Calculated properties

* capacitor at V = 0 (film: wurtzite AlN (0001), both electrodes: TiN (111) with Ti termination), 8 cation planes thick, rock-salt TiN strained to fit the film, abrupt single-domain model, with 1 N added for each outermost cation at its top interface, polarized away from the top interface: PBEsol on r2SCAN+rVV10 geometries (remark: not checked against measurements; an electrode reconstructed) out-of-plane electric field E_z inside the film (negative if antiparallel to P) -6.5 MV/cm
* sphalerite-type AlN with In and Lu occupying 8.33% and 8.33% of the cation sublattice, respectively, fully relaxed, single Al40In4Lu4N48 SQS: r2SCAN+rVV10 effective CN of Al 4.0, average bond distance of Al to its bonded neighbors 1.903 angstrom, effective CN of Lu 4.0, average bond distance of Lu to its bonded neighbors 2.136 angstrom, effective CN of In 4.0, average bond distance of In to its bonded neighbors 2.127 angstrom
* N2(ads) on CO-precovered Ru(0001) with a CO areal density of 9.8 × 10^14 cm⁻², surface cell area 1.02 nm²: rev-vdW-DF2 Bader charge on the adsorbate (net) -0.10 e, Δφ on adsorption -0.03 eV, highest-frequency harmonic mode of the adsorbate 2209 cm-1
* Ir adatom on N-precovered Ir(111) (3.9 N/nm²), surface cell area 1.03 nm²: RPBE//rev-vdW-DF2 (remark: the same calculation in rev-vdW-DF2 missed its lab check on clean surfaces) formation energy with solid elemental Ir as reference 1.95 eV, ΔE_ads relative to the clean surface (positive = weaker adsorption) 0.23 eV
* H-covered Ge(110), neutral Te atom on Ge's site, 1.36 nm² cell: rev-vdW-DF2//r2SCAN+rVV10 (remark: r2SCAN+rVV10 missed its lab check) ΔE_seg from layer 6 to the surface layer, negative when the atom prefers the surface layer -1.14 eV, segregation energy, 6th atomic layer → 3rd atomic layer (negative = favourable) -0.03 eV, energy of the atom in the fourth layer relative to the sixth layer -0.04 eV, energy of segregation from the sixth to the first atomic layer, with the H on the top-layer site released as ½ H2 gas (negative if favourable) -1.53 eV
* hydroxylated α-Al2O3(0001), with 15.3 bridging OH per nm², band of the bend of CH bonded to two C and Ru (the 6th highest in wavenumber of 7 such; one mode per cell) at the reacting site after the step Ru(chd)(CO)3 → Ru(chd)(CO)2* + CO (chd = 1,3-cyclohexadiene), 1.4 nm² cell: PBEsol (remark: not checked against measurements; the product may have lower forms) absolute IR intensity A per cell (E-field perpendicular to the surface) 1.2 km/mol
* a free-standing (010) film of 6 cation layers cut from polar orthorhombic (Pca21) HfO2, polar axis c, with 2 H2O taken up on each face per 26 Å² cell: LDA on r2SCAN+rVV10 geometries (remark: the same calculation in r2SCAN+rVV10 missed its lab check; the bare film is only metastable) integral adsorption energy per H2O, starting from the uncovered film (negative for exothermic uptake) -2.158 eV
* W in Pm-3n, C_{i}, in 1 bar CH4 + 1 bar H2, provided no compound precipitates: PBEsol on rescaled r2SCAN geometries (remark: the same calculation in r2SCAN missed its lab check on heats of solution) log₁₀ solubility of C (C/host atomic ratio) at 100 °C -30.8, log₁₀ solubility of C (C/host atomic ratio) at 400 °C -14.5, log₁₀ solubility of C (C/host atomic ratio) at 800 °C -6.7
* ZrC in Fm-3m, Bi migration by the vacancy mechanism, on C's site, paired with a vacancy of C: optB86b-vdW on r2SCAN geometries (remark: not checked against measurements) binding energy of the solute–vacancy pair (positive values mean binding) 0.22 eV
* breaking of the Si-O bond in a cluster model of SiO2, Si(OSiH3)2F-OSiH3, on reaction with F⁻ in the aqueous phase, microsolvated by 3 extra waters, 1 mol/L etchant, associative route: ωB97M-V/SMD//B3LYP-D4 (remark: this method missed its lab check; rough, as its top isn't a saddle) log10 of the Eyring rate constant per bond (s⁻¹) at 25 °C and 1 M etchant 0.0, log10 of the dilute-limit bimolecular TST rate constant per bond in M⁻¹ s⁻¹ at 25 °C 0.0
* ScF3(100) (6-fold coordinated site), reaction Sc(OCH3)2* + F* → Sc vacancy + ScF(OCH3)2(g) at a top Sc atom (originally bonded to 6 F), 1.62 nm² surface cell: r2SCAN+rVV10 (remark: not checked against measurements; includes a rearrangement of the surface; the vacancy's form may be peculiar to r2SCAN+rVV10) energy change on desorption of the etch product 4.79 eV
* amorphous Si3N4 with 4.3 F and 4.3 NH per nm², etch step (*N)3SiF + H(g) → (*N)2SiF• + *NH (H• breaking the Si-N back bond, from the N side), at a site with one Si that starts bonded to F at 1.58, N at 1.73, N at 1.77 and N at 1.80 Å, whose 1.73 Å bond breaks, 1.16 nm² cell: r2SCAN+rVV10 (remark: its edge-sharing tetrahedra may be unusually reactive; one patch of a glass that a learned potential made; one site of one small amorphous model; other bonds change too; the surface is metastable, as it has a lower form) ZPE correction to the reaction energy (separated reactants → product) 0.29 eV
* clean wurtzite ZnO(10-10) slab, ordered monolayer of the phosphonic acid C11H23O3P (R-PO(OH)2 → RPO3H* + H*, R = undec-10-enyl, H* on a surface anion), 3.98 molecules/nm², 2 per cell: rev-vdW-DF2 (remark: a proton has passed between the heads, so the equation gives their average form) total number of gauche linkages in the tails 0 per cell, average number of bonds between adsorbate and surface, N_b 1.5 per molecule, mean molecule–substrate oxygen–zinc bond distance 1.94 angstrom
* V_Ga near the Al2O3/In0.5Ga0.5As(001) interface with As termination, 8.4 Å deep in In0.5Ga0.5As at the lower interface 2, As-terminated In0.5Ga0.5As(001)/Al2O3, 4 As neighbours: HSE06 (remark: one site in one model; a metastable level; this method missed its lab check) trap energy E_T − E_V for the -1/-2 transition, with respect to the In0.5Ga0.5As valence band 0.13 eV, E_C − E_t (-1/-2, In0.5Ga0.5As) 0.39 eV, E_t − E_v (-1/-2), a-Al2O3 3.72 eV, E_C − E_t (-1/-2, a-Al2O3) 1.72 eV
* SiH4* → SiH3* + H* step on Ni/Si-terminated NiSi(111) carrying 1.3 preadsorbed N,N'-diisopropylacetamidinate (iPr-amd) ligands per nm², 1.54 nm² cell, iPr-amd: N,N'-diisopropylacetamidinate: RPBE//rev-vdW-DF2 (remark: no saddle was found on the path) height of the proposed path's energy maximum above the individually adsorbed products 1.76 eV
* gallium zinc oxide (amorphous, 1 Ga per 1 Zn), Zn atom (bonded to 3 O and 1 H; to 3 O without the defect; 1.69 Å from the defect) at an O vacancy holding two H (charge +2; as one H on metal and a hydroxyl; the missing O was bonded to 2 Ga and 1 Zn; nearest metals Zn at 1.7 Å, Ga at 1.8 Å, Ga at 3.0 Å, Ga at 3.1 Å and Ga at 3.6 Å): r2SCAN (remark: such values missed their lab check; a learned potential made the glass; includes a lasting rearrangement of the glass) ⁶⁷Zn C_Q -30.8 MHz, asymmetry parameter η of the electric field gradient tensor 0.54